{"compound": "Ta", "space_group": "Im-3m", "system": "(211) surface", "method": "r2SCAN+rVV10", "surface formation energy [J/m^2]": 3.25, "experiment": "Ta (bcc, Im-3m): mean surface energy = 2.9 J/m² (value for 0 K)"}